Simulation summary

| Compound | Space group | System | Theory | Remark | Result | experiment |
|---|---|---|---|---|---|---|
| CoZnSn2O6 | R3 | - | PBEsol | - | energy of formation -1.39 eV per atom | - |
| ScV2B6 | P6/mmm | - | r2SCAN | - | resistivity from phonons at 300 K (in the basal plane) 11.19 μΩ cm; resistivity from phonons at 300 K (along c) 11.07 μΩ cm; electron-phonon coupling constant λ 0.240; electrons' mean free path at 300 K 11.20 nm | - |
| BaSrSi4 | F-43m | - | MACE-MPA-0 (machine-learned potential) | - | volume 23.3 Å³ per atom | - |
| CaAg2S2 | P-3m1 | - | LDA | - | elastic constant C13 56.30 GPa; elastic constant C33 114.3 GPa; elastic constant C44 34.77 GPa; Poisson's ratio (Hill average) 0.322; longitudinal speed of sound in a polycrystal 4.698 km/s; transverse speed of sound in a polycrystal 2.410 km/s | - |
| NaInH4 | Cmcm | - | PBEsol | - | mean electronic relative permittivity 3.358; long-wavelength refractive index (mean over directions) 1.833 | - |
| calcium peroxide | I41/amd | - | TASK | doubtful | density of states within about 0.2 eV of the Fermi level 0.022 states/eV per atom | - |
| SbN9 | R-3 | - | evGW@r²SCAN | - | calculated band gap 5.32 eV | - |
| LaNiO3 | Imma | - | MS-PBEl | - | density of states within about 0.4 eV of the Fermi level 0.262 states/eV per atom | - |
| Cu2CdGeSe3Te | Cm | -1% [010] uniaxial strain | MACE-MPA-0 (machine-learned potential) | - | energy relative to the unstrained cell 0.387 meV/atom; uniaxial stress, positive in tension -0.487 GPa | - |
| AgRhS2 | P-3m1 | - | r2SCAN | - | volume 17.2 Å³ per atom | - |
| ZrCoNiSi2 | I-4m2 | -2% uniaxial strain along [001] | LAK | - | density of states within about 0.2 eV of the Fermi level 0.335 states/eV per atom; spin polarisation near the Fermi level 10.29 %; largest spin moment on one atom 1.191 μB | - |
| K6O2S | P-31m | - | HSE06 | without LO-TO splitting | top optical phonon 298 cm⁻¹ | - |
| MgBe2ZnS4 | P-42m | +2% biaxial strain parallel to (001) | LDA | - | lowest optical phonon at the zone centre (negative if imaginary) 113.5 cm⁻¹ | - |
| Al5P3As2 | R3m | - | r²SCAN+D4 | - | calculated smallest direct gap 2.656 eV | - |
| Ga4NP3 | Pmm2 | - | HSE06 | - | volume 17.8 Å³ per atom | - |
| Ga3BP4 | R3m | - | PBEsol | - | elastic constant C13 47.02 GPa; elastic constant C33 220.6 GPa; elastic constant C44 55.02 GPa; Poisson's ratio (Hill average) 0.240; Vickers hardness (empirical estimate) 9.095 GPa; longitudinal speed of sound in a polycrystal 6.651 km/s | - |
| NbMn4Pb | F-43m | - | rSCAN | - | density of states within about 0.2 eV of the Fermi level 0.483 states/eV per atom; spin polarisation near the Fermi level -82.72 %; largest spin moment on one atom 3.734 μB | - |
| NiSe2 | P-3m1 | +1.2% biaxial strain in the (0001) plane | r²SCAN+D3(BJ) | - | lattice constant a 3.584 Å; lattice constant c 4.890 Å; density 6.614 g/cm³; mean distance to the nearest neighbour 2.392 Å; shortest distance from Ni to its first shell of neighbours 2.392 Å; longest distance from Ni to its first shell of neighbours 2.392 Å | unstrained NiSe2 (pyrite, Pa-3): density 6.72 g/cm³ (powder, 298 K, pycnometry) |
| Ca2Sc2O5 | P4/mmm | - | PBEsol | doubtful: the cell is unstable against strain in DFT | elastic constant C11 173.9 GPa; elastic constant C12 190.2 GPa; elastic constant C13 70.33 GPa; elastic constant C33 170.9 GPa; elastic constant C44 33.12 GPa | - |
| GaAl2N3 | Imm2 | at 20 GPa | r2SCAN | - | volume 9.9 Å³ per atom | - |
| RuCuAl | I4mm | - | optB86b-vdW | - | volume 13.1 Å³ per atom | - |
| CaNi3B | P4mm | - | PBEsol | - | volume 12.2 Å³ per atom | - |
| InGaSSe | P3m1 | (0001) biaxial strain, ε∥ = +1.5%, ε⊥ = 0 | LDA | - | energy relative to the unstrained cell 3.441 meV/atom; mean in-plane stress, positive in tension 1.572 GPa | - |
| InNiSn | F-43m | - | r²SCAN+rVV10 | - | volume 19.4 Å³ per atom | - |
| alpha-O | C2/m | at 3 GPa | HSE06+D3 | - | change in volume -24.91 % | - |
| Pt2IBr3 | P1 | -1% biaxial strain parallel to (001) | HSE06 | - | calculated band gap 2.34 eV | - |
| MgSnO2 | I4mm | +0.5% biaxial strain parallel to (100) | LDA | - | lowest optical phonon at the zone centre (negative if imaginary) 221.9 cm⁻¹ | - |
| MoSi2-type Au2Al | - | +1.6% [110] uniaxial strain | LDA | - | density of states within about 0.2 eV of the Fermi level 0.237 states/eV per atom; mean Fermi velocity 11.57 10⁵ m/s; energy relative to the unstrained cell 1.488 meV/atom; uniaxial stress, positive in tension 1.725 GPa | - |
| Ta2RhCo | P4/mmm | - | r2SCAN | - | energy of formation -0.24 eV per atom | - |
| Na2CaHfTe4 | P2/m | -1.6% biaxial strain parallel to (001) | optB88-vdW | - | energy relative to the unstrained cell 2.666 meV/atom; mean in-plane stress, positive in tension -1.220 GPa | - |
| V2Ru3Zn | P4/mmm | -1.6% [001] uniaxial strain | HSE06 | - | volume 13.2 Å³ per atom | - |
| SrIn2PbCl6 | R3 | lattice fixed to that of CaIn2PbCl6 | PBEsol | - | lowest optical phonon at the zone centre (negative if imaginary) 36.75 cm⁻¹; mean electronic relative permittivity 3.933; long-wavelength refractive index (mean over directions) 1.983; birefringence (extraordinary less ordinary index) -0.044 | - |